Calculated properties

[r2SCAN+rVV10] selenium adatom on a free-standing trigonal-prismatic (2H) MoS2 monolayer (remark: such values missed their lab check): transition level above valence band (+1/0) = -0.31 eV, transition level below conduction band (+1/0) = 2.08 eV, transition level relative to the vacuum level (+1/0) = -6.47 eV
[DD-RSH-CAM] ZB InP, Bi atom occupying a P lattice site (remark: spin-orbit coupling matters here, and is left out): transition level above valence band (+1/0) = 0.17 eV, transition level below conduction band (+1/0) = 1.28 eV